Relaxed structures from a DFT study of these cases:
- a Si vacancy with added H near the interface of Si4O5N2 on Si(001)
- a Si vacancy near the interface of Si4O5N2 on Si(001)

They can include metastable forms and reference structures, such as a clean host or a free molecule. Learned potentials proposed many of the starting structures, and made any amorphous part.

A periodic cell (H7N22O54Si153, charge +2, net moment 1 μB), relaxed in r2SCAN:
236
Lattice="11.5491 0 0 0 11.5491 0 -0.5436 -0.5228 28.8671" pbc="T T T"
O 10.914 7.3 0.162
O 0.402 11.35 0.32
O 3.313 11.33 0.352
Si 10.303 11.423 0.489
Si 2.199 3.554 0.638
Si 9.299 3.852 0.572
O 5.161 6.023 0.601
Si 4.959 11.264 0.619
Si 4.586 7.536 0.65
Si 5.205 3.281 0.812
Si 9.468 7.449 0.993
Si 2.283 7.586 1.009
Si 1.85 11.353 1.128
Si 9.565 1.793 1.814
O 5.568 8.08 1.836
Si 5.481 5.234 2.04
Si 1.797 5.523 2.025
Si 9.551 9.579 1.958
Si 5.502 1.466 2.146
Si 1.84 1.836 2.247
Si 9.379 5.523 2.233
Si 5.545 9.663 2.301
Si 1.824 9.41 2.389
Si 7.598 1.719 3.269
Si 11.354 1.858 3.414
Si 7.396 5.601 3.421
Si 11.407 5.553 3.422
Si 7.627 9.654 3.397
Si 3.653 5.546 3.503
Si 11.336 9.462 3.509
Si 3.708 1.72 3.631
Si 3.691 9.564 3.746
Si 7.507 3.65 4.738
Si 7.507 7.608 4.704
Si 7.595 -0.068 4.826
Si 11.368 7.495 4.807
Si 11.372 11.445 4.792
Si 3.709 3.681 4.926
Si 11.384 3.704 4.865
Si 3.711 7.5 4.875
Si 3.66 11.442 5.065
Si 9.417 7.528 6.127
Si 9.484 -0.11 6.2
Si 1.754 3.679 6.238
Si 5.66 3.667 6.219
Si 9.422 3.699 6.165
Si 1.745 7.532 6.181
Si 5.654 7.551 6.183
Si 5.68 11.425 6.235
Si 1.677 -0.114 6.258
Si 9.431 5.629 7.537
Si 1.728 9.469 7.534
Si 9.459 9.466 7.505
Si 1.738 1.781 7.619
Si 5.653 1.77 7.606
Si 9.461 1.792 7.569
Si 1.758 5.626 7.575
Si 5.662 5.623 7.554
Si 5.637 9.471 7.554
Si 3.703 1.755 8.916
Si 11.365 1.78 8.949
Si 3.714 5.633 8.911
Si 11.365 5.635 8.918
Si 3.668 9.487 8.867
Si 7.559 9.466 8.912
Si 11.368 9.476 8.897
Si 7.563 1.763 8.967
Si 7.55 5.63 8.953
Si -0.171 -0.163 10.29
Si 3.688 -0.17 10.267
Si 7.55 -0.183 10.311
Si -0.17 3.697 10.28
Si 3.712 3.678 10.255
Si 7.556 3.698 10.3
Si -0.158 7.582 10.272
Si 3.679 7.59 10.254
Si 7.551 7.567 10.304
Si 1.775 -0.166 11.636
Si 5.595 -0.188 11.647
Si 1.78 3.646 11.596
Si 5.621 3.69 11.637
Si 1.764 7.558 11.65
Si 5.59 7.646 11.626
Si 9.473 -0.179 11.682
Si 9.476 3.679 11.655
Si 9.493 7.598 11.652
Si 1.772 5.556 12.925
Si 9.543 5.642 12.929
Si 5.564 5.688 12.883
Si 1.759 1.747 13.016
Si 5.613 1.734 12.982
Si 9.437 1.75 13.028
Si 1.815 9.492 13.034
Si 5.641 9.512 13.12
Si 9.47 9.478 13.102
Si 7.543 5.811 14.081
Si -0.104 5.479 14.335
Si 3.668 5.625 14.301
Si -0.184 1.678 14.379
Si 7.498 1.739 14.392
Si 3.708 1.768 14.358
Si -0.101 9.413 14.4
Si 3.701 9.473 14.488
Si 7.572 9.616 14.538
Si 7.331 3.882 15.295
Si 0.215 7.415 15.612
Si 3.699 3.714 15.706
Si 7.561 7.559 15.653
Si -0.191 -0.23 15.804
Si 3.749 -0.092 15.803
Si 11.224 3.55 15.79
Si 3.436 7.471 15.766
Si 7.631 -0.005 16.061
O 1.802 7.393 16.219
Si 9.054 3.886 16.772
Si 5.631 4.465 16.826
Si 9.659 7.126 16.813
Si 1.751 0.085 17.032
H 1.737 1.718 16.994
Si 1.735 3.39 16.965
Si 5.654 6.838 16.985
Si 5.589 -0.018 17.311
N 9.352 5.455 17.396
Si 9.679 -0.041 17.496
O 8.315 2.793 17.809
O 5.345 10.123 18.173
N 5.652 1.359 18.435
O 6.048 3.968 18.364
H 1.083 8.165 18.354
O 10.256 1.125 18.532
O 1.989 3.648 18.543
O 6.242 6.956 18.518
N 9.846 7.633 18.474
O 9.485 10.226 18.468
Si 6.907 2.61 18.629
Si 9.707 5.992 18.965
Si 1.84 -0.011 19.431
O 3.304 8.713 19.395
O 11.123 5.385 19.46
Si 9.39 8.938 19.455
Si 4.385 9.931 19.496
N 3.558 -0.085 19.597
Si 1.69 8.457 19.647
Si 4.552 1.322 19.812
Si 7.12 7.039 19.89
Si 10.847 1.355 20.05
N 1.035 1.512 19.966
N 7.789 8.643 19.998
O 7.408 2.306 20.123
Si 1.937 3.041 20.077
N 8.47 5.899 20.114
N 1.169 10.083 20.138
N 3.495 2.523 20.595
O 1.32 7.12 20.589
O 5.365 9.643 20.75
O 7.52 -0.33 20.779
Si 0.438 5.711 20.799
O 10.356 9.073 20.802
O 10.555 0.049 20.943
O 10.143 2.553 20.884
H 6.133 6.815 20.945
O 1.358 4.324 20.959
Si 6.971 9.716 21.042
Si 7.056 1.161 21.244
Si -0.145 10.259 21.241
N 5.374 1.145 21.359
Si 9.007 5.64 21.734
N 10.749 5.876 22.02
H 2.907 0.52 22.099
Si 3.893 1.605 22.1
O 8.611 4.156 22.241
Si 9.256 2.678 22.269
O 8.024 1.623 22.45
O 8.094 6.705 22.541
O 7.266 9.263 22.579
O 0.481 10.431 22.727
Si 7.213 7.814 23.312
O 5.631 7.412 23.371
O 10.197 2.444 23.551
O 3.96 2.049 23.663
Si 10.964 6.173 23.714
H 1.239 4.713 23.753
O 10.813 7.758 24.068
Si 1 10.921 24.211
H 7.064 4.398 24.326
N 0.863 5.471 24.309
O 3.223 8.105 24.343
O 2.519 -0.058 24.38
O 9.645 5.548 24.445
O 0.076 0.594 24.705
Si 4.7 7.515 24.691
Si 3.586 1.042 24.931
N 7.836 7.758 24.91
Si 10.478 1.694 24.954
N 0.879 9.501 25.148
N 7.107 4.963 25.164
Si 8.385 6.094 25.31
Si 10.906 8.768 25.342
O 4.918 0.273 25.433
O 4.59 6.034 25.384
O 9.79 9.931 25.418
O 9.193 0.94 25.59
Si 2.197 8.516 25.553
N 5.38 8.624 25.821
O 10.953 2.83 25.986
Si 1.352 5.562 25.965
Si 7.063 8.837 26.03
N 7.276 10.558 26.026
O 3.031 1.955 26.146
Si 5.732 5.154 26.163
O 1.808 7.09 26.222
Si 8.902 11.03 26.23
O 2.477 4.479 26.4
Si 5.942 -0.076 26.656
O 10.871 7.931 26.722
O 2.962 9.39 26.669
N 5.101 3.678 26.792
N 8.871 6.159 26.938
Si 3.407 3.297 27.007
N 0.012 5.275 27.017
Si 4.459 9.106 27.172
O 6.501 1.302 27.307
Si -0.397 3.641 27.357
O 6.291 6.036 27.421
Si 10.458 6.525 27.421
O 7.458 8.386 27.549
O 9.243 11.027 27.825
Si 6.09 2.76 27.915
Si 7.626 6.8 27.938
N 5.107 10.544 27.889
O 0.728 2.834 28.187
O 4.384 7.898 28.227
O 9.915 3.63 28.368
O 7.443 3.452 28.471
H 1.21 7.318 28.528
N 3.197 2.989 28.733

A periodic cell (H7N22O54Si153, charge +3), relaxed in r2SCAN:
236
Lattice="11.5491 0 0 0 11.5491 0 -0.5436 -0.5228 28.8671" pbc="T T T"
O 10.917 7.281 0.115
O 0.413 11.353 0.337
O 3.317 11.328 0.359
Si 9.306 3.835 0.526
Si 10.314 11.415 0.5
O 5.165 6.029 0.607
Si 4.964 11.263 0.62
Si 2.193 3.57 0.666
Si 4.597 7.544 0.655
Si 5.179 3.283 0.813
Si 9.483 7.444 0.964
Si 2.296 7.598 1.023
Si 1.861 11.362 1.144
Si 9.578 1.796 1.815
O 5.58 8.086 1.842
Si 5.49 5.233 2.04
Si 9.568 9.569 1.965
Si 5.505 1.47 2.148
Si 1.821 5.537 2.054
Si 9.414 5.512 2.202
Si 1.857 1.843 2.272
Si 5.559 9.669 2.306
Si 1.842 9.42 2.412
Si 7.607 1.732 3.274
Si 11.364 1.871 3.423
Si 7.426 5.601 3.405
Si 11.42 5.566 3.429
Si 7.643 9.663 3.408
Si 3.679 5.561 3.526
Si 11.349 9.474 3.522
Si 3.726 1.729 3.654
Si 3.712 9.581 3.768
Si 7.532 7.609 4.706
Si 7.614 -0.053 4.842
Si 7.528 3.663 4.751
Si 11.391 7.505 4.819
Si 11.388 11.46 4.81
Si 3.735 3.693 4.949
Si 11.402 3.717 4.879
Si 3.739 7.514 4.895
Si 3.686 11.456 5.098
Si 9.437 7.552 6.139
Si 9.502 -0.084 6.224
Si 5.685 3.69 6.248
Si 9.443 3.72 6.182
Si 1.765 7.553 6.195
Si 5.683 7.571 6.202
Si 1.692 -0.09 6.282
Si 5.707 -0.094 6.276
Si 1.772 3.701 6.255
Si 9.491 9.486 7.524
Si 1.759 1.807 7.646
Si 9.498 1.819 7.603
Si 1.785 5.649 7.594
Si 5.692 5.648 7.583
Si 9.466 5.654 7.553
Si 1.751 9.487 7.552
Si 5.671 9.489 7.584
Si 5.687 1.803 7.662
Si -0.157 5.67 8.944
Si 3.734 5.666 8.936
Si -0.155 9.503 8.924
Si 3.688 9.513 8.886
Si 7.596 9.494 8.943
Si -0.152 1.817 8.998
Si 3.713 1.796 8.961
Si 7.613 1.811 9.02
Si 7.586 5.668 8.975
Si 7.609 -0.159 10.344
Si -0.13 -0.143 10.326
Si 3.699 -0.148 10.293
Si -0.13 3.748 10.326
Si 3.725 3.729 10.303
Si -0.122 7.611 10.306
Si 3.701 7.622 10.28
Si 7.612 7.594 10.339
Si 7.628 3.762 10.351
Si 5.624 -0.148 11.633
Si 5.66 3.734 11.645
Si 5.625 7.681 11.629
Si 9.529 -0.155 11.732
Si 1.796 -0.15 11.698
Si 1.793 3.728 11.679
Si 9.544 3.771 11.743
Si 1.789 7.597 11.696
Si 9.544 7.629 11.719
Si 5.62 5.728 12.882
Si 1.772 1.793 13.041
Si 5.639 1.766 12.964
Si 9.465 1.796 13.04
Si 1.813 5.649 13.039
Si 9.68 5.731 13.085
Si 1.85 9.497 13.115
Si 5.687 9.555 13.094
Si 9.55 9.494 13.181
Si 7.591 5.834 14.097
Si 3.739 1.821 14.339
Si 7.514 1.746 14.378
Si -0.179 1.764 14.399
Si 3.744 5.728 14.356
Si 3.776 9.48 14.507
Si 7.593 9.663 14.534
Si 0.047 5.664 14.626
Si -0.033 9.443 14.558
Si 7.312 3.878 15.269
Si 7.516 7.612 15.638
Si 3.775 -0.054 15.749
Si 3.713 3.764 15.686
Si -0.218 -0.138 15.82
Si 3.76 7.531 15.847
Si 11.235 3.608 15.854
Si 7.62 0.016 16.063
Si 0.198 7.653 16.147
Si 9.004 3.86 16.759
Si 5.637 4.456 16.828
Si 9.499 7.111 16.757
Si 1.768 0.139 16.945
H 1.808 1.756 16.939
Si 1.762 3.413 16.953
Si 5.726 6.809 16.957
Si 5.566 -0.004 17.285
N 9.188 5.472 17.376
Si 9.634 -0.063 17.51
O 0.899 8.057 17.711
O 8.282 2.784 17.82
O 5.312 10.115 18.108
N 5.607 1.343 18.437
O 6.031 3.957 18.37
O 2.036 3.636 18.529
O 6.173 6.952 18.529
H 10.848 7.771 18.473
O 9.428 10.158 18.45
O 10.166 1.076 18.58
Si 6.867 2.588 18.637
N 9.834 7.597 18.556
Si 9.572 5.871 18.957
O 3.183 8.69 19.098
Si 1.565 8.407 19.221
Si 1.783 -0.033 19.296
O 10.984 5.241 19.389
Si 4.29 9.879 19.373
Si 9.269 8.965 19.535
N 3.49 -0.134 19.561
Si 4.498 1.27 19.808
N 1.027 9.996 19.838
N 0.998 1.483 19.904
Si 7.011 6.987 19.915
Si 1.914 3.01 20.045
N 7.693 8.594 20.005
Si 10.819 1.314 20.068
O 7.368 2.269 20.127
N 8.364 5.854 20.107
O 1.151 7.094 20.183
N 3.453 2.48 20.594
O 5.235 9.54 20.649
Si 0.361 5.674 20.667
O 7.421 11.164 20.742
O 10.297 9.045 20.813
O 10.118 2.503 20.909
O 1.309 4.323 20.882
O 10.585 -0.005 20.962
H 6.023 6.761 20.964
Si 6.825 9.678 21.016
Si -0.108 10.186 21.148
Si 7.002 1.117 21.237
N 5.319 1.085 21.353
Si 8.96 5.625 21.729
N 10.72 5.887 21.939
H 2.854 0.489 22.092
Si 3.845 1.567 22.1
O 8.572 4.135 22.214
Si 9.206 2.649 22.276
O 7.986 1.573 22.434
O 8.05 6.721 22.491
O 7.127 9.243 22.55
O 0.66 10.322 22.572
Si 7.153 7.797 23.299
O 5.588 7.35 23.369
O 10.123 2.465 23.577
O 3.929 2.026 23.655
H 1.21 4.712 23.697
Si 10.944 6.179 23.654
O 10.781 7.762 23.998
Si 1.028 10.86 24.105
H 7.024 4.384 24.313
N 0.834 5.467 24.257
O 3.205 8.084 24.331
O 2.519 -0.089 24.373
O 9.607 5.558 24.367
O 0.026 0.517 24.477
Si 4.673 7.492 24.698
Si 3.576 1.02 24.932
Si 10.506 1.641 24.914
N 7.808 7.756 24.879
N 7.079 4.96 25.142
N 0.866 9.473 25.085
Si 8.361 6.088 25.275
Si 10.891 8.747 25.296
O 4.92 0.267 25.424
O 4.561 6.021 25.406
O 9.774 9.903 25.41
Si 2.175 8.489 25.537
O 9.242 0.913 25.618
N 5.361 8.621 25.808
O -0.443 2.72 25.949
Si 1.327 5.531 25.923
Si 7.045 8.834 26.014
N 7.274 10.556 26.023
O 3.021 1.924 26.152
Si 5.715 5.141 26.165
O 1.79 7.055 26.196
Si 8.907 11.005 26.241
O 2.447 4.44 26.357
Si 5.939 -0.077 26.654
O 10.877 7.885 26.658
O 2.932 9.36 26.662
N 5.083 3.665 26.789
N 8.857 6.148 26.897
Si 3.387 3.281 26.998
N -0.018 5.225 26.964
Si 4.439 9.104 27.163
O 6.499 1.299 27.31
Si -0.398 3.583 27.311
O 6.286 6.022 27.416
Si 10.449 6.491 27.375
O 7.453 8.374 27.525
O 9.247 10.986 27.836
Si 6.064 2.75 27.923
Si 7.624 6.789 27.916
N 5.09 10.542 27.877
O 9.824 3.532 28.201
O 4.388 7.901 28.227
O 0.677 2.842 28.256
O 7.388 3.461 28.525
H 1.208 7.315 28.543
N 3.173 2.996 28.728

A periodic cell (H7N22O54Si153, charge +1), relaxed in r2SCAN:
236
Lattice="11.5491 0 0 0 11.5491 0 -0.5436 -0.5228 28.8671" pbc="T T T"
O 10.918 7.289 0.12
O 3.318 11.327 0.331
O 0.416 11.357 0.309
Si 9.309 3.837 0.549
Si 10.321 11.415 0.505
O 5.166 6.034 0.599
Si 4.961 11.256 0.629
Si 2.197 3.573 0.669
Si 4.591 7.546 0.659
Si 5.187 3.29 0.827
Si 9.486 7.449 0.982
Si 2.293 7.601 1.03
Si 1.864 11.36 1.133
Si 9.583 1.792 1.813
O 5.577 8.084 1.84
Si 5.49 5.24 2.04
Si 1.819 5.538 2.042
Si 9.58 9.576 1.965
Si 5.501 1.465 2.14
Si 9.409 5.517 2.211
Si 1.862 1.835 2.25
Si 5.56 9.673 2.293
Si 1.847 9.437 2.4
Si 7.605 1.728 3.27
Si 11.374 1.865 3.422
Si 7.421 5.604 3.412
Si 11.425 5.566 3.434
Si 7.644 9.658 3.4
Si 3.68 5.567 3.524
Si 11.364 9.462 3.527
Si 3.724 1.73 3.652
Si 3.723 9.581 3.762
Si 7.527 3.658 4.746
Si 7.529 7.61 4.709
Si 7.613 -0.057 4.834
Si 11.385 7.504 4.822
Si 11.391 11.457 4.801
Si 3.736 3.693 4.94
Si 11.406 3.712 4.87
Si 3.734 7.522 4.891
Si 3.683 -0.089 5.088
Si 9.439 7.539 6.144
Si 9.507 -0.095 6.214
Si 5.685 3.682 6.246
Si 9.446 3.713 6.178
Si 1.767 7.543 6.199
Si 5.679 7.563 6.202
Si 1.698 -0.101 6.279
Si 5.704 -0.105 6.267
Si 1.775 3.694 6.254
Si 9.484 9.48 7.521
Si 1.757 1.799 7.642
Si 9.493 1.81 7.592
Si 1.78 5.641 7.596
Si 5.692 5.64 7.583
Si 9.457 5.644 7.556
Si 1.743 9.481 7.553
Si 5.665 9.483 7.582
Si 5.686 1.791 7.654
Si -0.16 5.654 8.945
Si 3.733 5.652 8.937
Si -0.158 9.489 8.923
Si 3.686 9.501 8.889
Si 7.596 9.481 8.94
Si -0.156 1.8 8.992
Si 3.715 1.779 8.957
Si 7.614 1.791 9.015
Si 7.585 5.651 8.981
Si -0.141 -0.154 10.327
Si 3.698 -0.159 10.296
Si 7.599 -0.172 10.345
Si -0.143 3.728 10.324
Si 3.723 3.711 10.301
Si -0.132 7.6 10.307
Si 3.698 7.609 10.285
Si 7.598 7.584 10.34
Si 7.61 3.739 10.352
Si 5.624 -0.171 11.646
Si 5.626 7.664 11.636
Si 1.792 -0.17 11.694
Si 9.521 -0.181 11.74
Si 1.789 3.703 11.667
Si 5.654 3.72 11.653
Si 9.532 3.747 11.736
Si 1.784 7.579 11.694
Si 9.538 7.615 11.713
Si 5.59 5.713 12.901
Si 5.628 1.749 12.974
Si 1.764 1.772 13.039
Si 9.456 1.778 13.044
Si 1.792 5.616 13.027
Si 9.651 5.711 13.069
Si 1.845 9.485 13.115
Si 5.666 9.537 13.116
Si 9.548 9.472 13.193
Si 7.578 5.833 14.098
Si 3.727 1.793 14.349
Si -0.185 1.735 14.4
Si 7.505 1.743 14.385
Si 3.721 5.719 14.352
Si 3.765 9.419 14.52
Si 7.591 9.633 14.54
Si 0.018 5.662 14.587
Si -0.024 9.38 14.566
Si 7.308 3.881 15.276
Si 3.702 3.749 15.68
Si 7.514 7.591 15.67
Si -0.217 -0.18 15.814
Si 3.76 -0.094 15.751
Si 11.229 3.602 15.826
Si 3.515 7.487 15.903
Si 7.614 0.003 16.06
Si 0.36 7.603 16.158
Si 9.58 7.122 16.734
Si 9.013 3.873 16.753
Si 5.619 4.469 16.819
Si 1.749 3.413 16.943
Si 5.638 6.835 16.943
Si 1.757 0.124 16.955
H 1.792 1.747 16.95
Si 5.559 -0.008 17.282
N 9.219 5.48 17.371
Si 9.635 -0.061 17.499
O 8.286 2.801 17.825
O 0.865 8.112 17.814
O 5.312 10.125 18.137
N 5.605 1.351 18.432
O 6.022 3.968 18.367
O 2.012 3.646 18.527
O 6.131 6.953 18.524
H 10.864 7.809 18.464
O 9.424 10.178 18.467
O 10.173 1.083 18.572
Si 6.864 2.602 18.624
N 9.848 7.615 18.562
Si 9.584 5.896 18.947
O 3.184 8.706 19.164
Si 1.778 -0.021 19.31
Si 1.564 8.43 19.283
O 10.993 5.267 19.404
Si 4.29 9.897 19.398
Si 9.269 8.971 19.53
N 3.488 -0.116 19.573
Si 4.497 1.287 19.799
N 0.993 1.499 19.917
Si 6.999 6.994 19.887
N 1.034 10.024 19.896
Si 1.906 3.025 20.041
N 7.687 8.601 19.995
Si 10.813 1.33 20.059
O 7.363 2.279 20.118
N 8.366 5.871 20.095
O 1.167 7.111 20.255
N 3.449 2.498 20.59
O 7.423 -0.376 20.75
Si 0.364 5.69 20.684
O 5.237 9.562 20.678
O 10.28 9.07 20.827
O 10.111 2.523 20.9
O 1.309 4.334 20.895
O 10.567 0.024 20.972
H 6.035 6.767 20.96
Si 6.832 9.684 21.015
Si 6.998 1.13 21.228
Si -0.129 10.214 21.167
N 5.317 1.103 21.348
Si 8.957 5.636 21.715
N 10.713 5.893 21.949
H 2.85 0.503 22.091
Si 3.842 1.581 22.092
O 8.569 4.147 22.212
Si 9.203 2.66 22.268
O 7.98 1.589 22.428
O 8.052 6.722 22.498
O 7.143 9.248 22.55
O 0.619 10.353 22.603
Si 7.159 7.803 23.3
O 5.591 7.362 23.369
O 3.929 2.036 23.65
O 10.119 2.464 23.57
H 1.207 4.718 23.699
Si 10.939 6.183 23.66
O 10.784 7.768 24.007
Si 1.018 10.881 24.126
H 7.031 4.396 24.314
N 0.832 5.472 24.26
O 3.208 8.089 24.329
O 2.515 -0.074 24.375
O 9.608 5.562 24.38
O 0.031 0.542 24.521
Si 4.677 7.498 24.7
Si 3.577 1.034 24.932
Si 10.49 1.659 24.924
N 7.809 7.762 24.881
N 7.082 4.967 25.146
N 0.867 9.483 25.093
Si 8.363 6.096 25.285
Si 10.891 8.756 25.303
O 4.919 0.274 25.418
O 4.567 6.026 25.403
O 9.776 9.915 25.409
Si 2.179 8.498 25.537
O 9.226 0.919 25.613
N 5.361 8.625 25.809
Si 1.329 5.539 25.927
O -0.484 2.751 25.955
Si 7.044 8.84 26.017
N 7.27 10.561 26.019
O 3.024 1.941 26.147
Si 5.719 5.145 26.171
O 1.79 7.065 26.19
Si 8.902 11.011 26.247
O 2.454 4.452 26.354
Si 5.933 -0.074 26.658
O 10.876 7.896 26.664
O 2.939 9.37 26.655
N 5.088 3.672 26.791
N 8.861 6.158 26.904
Si 3.391 3.292 27.011
N -0.013 5.239 26.968
Si 4.441 9.108 27.17
O 6.492 1.305 27.304
Si -0.394 3.599 27.328
O 6.292 6.033 27.413
Si 10.452 6.501 27.386
O 7.456 8.38 27.526
O 9.242 10.991 27.835
Si 6.069 2.756 27.935
Si 7.629 6.796 27.93
N 5.094 10.544 27.875
O 0.704 2.846 28.23
O 9.85 3.564 28.246
O 4.381 7.896 28.22
O 7.411 3.457 28.504
H 1.218 7.316 28.543
N 3.182 3.005 28.729

A periodic cell (H7N22O54Si153, charge +1), relaxed in r2SCAN:
236
Lattice="11.5491 0 0 0 11.5491 0 -0.5436 -0.5228 28.8671" pbc="T T T"
O 10.914 7.286 0.116
O 3.315 11.335 0.331
O 0.414 11.366 0.313
Si 9.309 3.839 0.543
Si 10.317 11.421 0.508
O 5.168 6.042 0.604
Si 4.957 11.261 0.632
Si 2.201 3.58 0.673
Si 4.589 7.552 0.663
Si 5.19 3.298 0.827
Si 9.482 7.452 0.977
Si 2.292 7.61 1.034
Si 1.863 11.37 1.137
Si 9.578 1.799 1.815
O 5.571 8.093 1.847
Si 5.489 5.248 2.045
Si 1.819 5.546 2.046
Si 9.573 9.581 1.965
Si 5.497 1.474 2.143
Si 9.407 5.521 2.207
Si 1.861 1.845 2.256
Si 5.553 9.682 2.3
Si 1.844 9.447 2.405
Si 7.599 1.739 3.277
Si 11.369 1.876 3.425
Si 7.42 5.615 3.415
Si 11.42 5.577 3.433
Si 7.637 9.671 3.406
Si 3.678 5.577 3.531
Si 11.357 9.473 3.529
Si 3.721 1.742 3.659
Si 3.717 9.593 3.771
Si 7.522 7.622 4.713
Si 11.379 -0.08 4.805
Si 7.602 -0.044 4.844
Si 7.521 3.671 4.753
Si 11.376 7.515 4.823
Si 11.399 3.725 4.871
Si 3.726 7.534 4.899
Si 3.73 3.705 4.951
Si 3.673 -0.075 5.098
Si 9.431 7.554 6.148
Si 9.497 -0.079 6.223
Si 9.441 3.73 6.182
Si 1.754 7.554 6.202
Si 5.672 7.579 6.21
Si 1.683 -0.087 6.285
Si 5.692 -0.084 6.283
Si 1.764 3.709 6.26
Si 5.681 3.699 6.258
Si 9.472 9.495 7.529
Si 1.736 1.814 7.649
Si 9.484 1.831 7.598
Si 1.765 5.656 7.603
Si 5.682 5.659 7.596
Si 9.448 5.661 7.561
Si 1.725 9.492 7.557
Si 5.654 9.499 7.593
Si 5.674 1.813 7.676
Si 3.717 5.674 8.944
Si 3.666 9.517 8.891
Si 11.377 9.5 8.935
Si 3.688 1.814 8.967
Si 7.613 1.811 9.031
Si 11.377 1.826 9.008
Si 7.579 5.671 8.99
Si 11.376 5.673 8.957
Si 7.586 9.496 8.951
Si -0.156 -0.138 10.332
Si 3.685 -0.135 10.284
Si 3.666 3.747 10.323
Si -0.172 3.756 10.345
Si -0.148 7.614 10.327
Si 3.672 7.628 10.294
Si 7.616 -0.158 10.36
Si 7.593 3.762 10.366
Si 7.598 7.601 10.355
Si 5.62 -0.145 11.617
Si 5.614 3.729 11.638
Si 5.612 7.674 11.627
Si 1.783 -0.115 11.682
Si 1.734 3.797 11.723
Si 1.765 7.593 11.717
Si 9.53 7.606 11.746
Si 9.536 -0.196 11.785
Si 9.506 3.776 11.764
Si 5.52 5.713 12.881
Si 1.741 1.827 13.03
Si 5.599 1.761 12.961
Si 9.438 1.79 13.047
Si 9.62 5.721 13.132
Si 1.863 9.534 13.082
Si 5.725 9.567 13.073
Si 1.622 5.703 13.153
Si 9.622 9.439 13.258
Si 7.495 5.81 14.066
Si 3.7 1.834 14.341
Si 3.648 5.73 14.32
Si 7.474 1.722 14.368
Si -0.197 1.802 14.394
Si 3.817 9.519 14.432
Si 7.617 9.617 14.545
Si 0.1 9.383 14.652
Si -0.19 5.882 14.94
Si 7.266 3.856 15.257
Si 7.387 7.563 15.643
Si 3.765 -0.052 15.743
Si 3.648 3.784 15.684
Si -0.184 -0.124 15.787
Si 3.616 7.592 15.795
Si 11.182 3.627 15.887
Si 7.619 -0.012 16.052
Si 1.213 7.659 16.171
Si 9.417 6.802 16.506
Si 8.943 3.738 16.768
Si 5.585 4.446 16.814
Si 1.771 0.139 16.962
H 1.812 1.756 16.966
Si 1.713 3.421 16.971
Si 5.609 6.808 16.982
Si 5.562 -0.026 17.272
N 9.052 5.322 17.431
Si 9.667 -0.053 17.451
O 8.202 2.634 17.782
O 1.038 8.041 17.844
O 5.307 10.093 18.1
H 10.905 7.715 18.193
N 9.893 7.543 18.327
O 5.997 3.936 18.354
O 9.534 10.144 18.367
N 5.583 1.308 18.45
O 6.12 6.93 18.547
O 10.183 1.07 18.558
Si 6.812 2.558 18.631
O 2.022 3.619 18.552
Si 9.604 5.878 18.899
O 3.267 8.641 19.224
Si 1.807 -0.063 19.315
Si 1.651 8.382 19.347
O 11.018 5.271 19.38
Si 9.355 8.9 19.37
Si 4.343 9.865 19.406
N 3.508 -0.169 19.595
Si 4.496 1.24 19.823
N 1.004 1.447 19.929
Si 7.05 7.022 19.869
N 7.762 8.619 19.886
N 1.093 9.972 19.898
Si 10.821 1.273 20.05
O 7.318 2.31 20.138
Si 1.908 2.98 20.058
N 8.429 5.932 20.092
O 1.221 7.065 20.287
N 3.452 2.454 20.607
O 7.475 -0.349 20.71
Si 0.377 5.658 20.685
O 10.35 8.967 20.693
O 5.336 9.556 20.651
O 10.566 -0.062 20.919
O 10.122 2.459 20.902
O 1.298 4.286 20.906
H 6.113 6.842 20.971
Si 6.938 9.689 20.953
Si -0.114 10.141 21.129
Si 7.004 1.13 21.231
N 5.325 1.059 21.368
Si 8.986 5.64 21.706
N 10.736 5.879 21.949
H 2.866 0.459 22.106
Si 3.849 1.544 22.109
O 8.596 4.139 22.166
Si 9.214 2.649 22.262
O 7.983 1.588 22.432
O 8.067 6.691 22.516
O 7.251 9.23 22.483
O 0.603 10.303 22.584
Si 7.192 7.812 23.282
O 5.609 7.421 23.351
O 10.119 2.474 23.574
O 3.922 2.019 23.659
H 1.226 4.72 23.699
Si 10.951 6.174 23.66
O 10.783 7.761 24
Si 1.009 10.859 24.104
H 7.035 4.399 24.299
N 0.845 5.47 24.261
O 3.215 8.095 24.323
O 2.501 -0.084 24.374
O 9.622 5.552 24.381
O 0.018 0.526 24.477
Si 4.691 7.514 24.686
Si 3.566 1.018 24.941
Si 10.497 1.652 24.916
N 7.82 7.767 24.873
N 7.089 4.965 25.134
N 0.866 9.473 25.086
Si 8.37 6.094 25.275
Si 10.891 8.747 25.3
O 4.909 0.258 25.423
O 4.584 6.03 25.368
O 9.779 9.909 25.414
Si 2.184 8.496 25.534
O 9.235 0.915 25.61
N 5.367 8.627 25.811
Si 1.336 5.537 25.929
O -0.461 2.73 25.954
Si 7.051 8.84 26.013
N 7.273 10.563 26.017
O 3.022 1.934 26.154
Si 5.722 5.146 26.155
O 1.801 7.062 26.19
Si 8.906 11.01 26.248
O 2.461 4.45 26.351
Si 5.933 -0.076 26.659
O 10.882 7.884 26.658
O 2.943 9.37 26.651
N 5.089 3.675 26.783
N 8.861 6.154 26.896
Si 3.394 3.29 27.011
N -0.01 5.231 26.964
Si 4.444 9.108 27.171
O 6.487 1.308 27.297
Si -0.389 3.589 27.323
O 6.291 6.036 27.399
Si 10.452 6.492 27.383
O 7.463 8.379 27.52
O 9.242 10.995 27.837
Si 6.07 2.761 27.929
Si 7.629 6.793 27.921
N 5.096 10.543 27.88
O 0.707 2.847 28.236
O 9.849 3.552 28.232
O 4.383 7.896 28.22
O 7.412 3.461 28.497
H 1.213 7.323 28.549
N 3.185 3.011 28.729
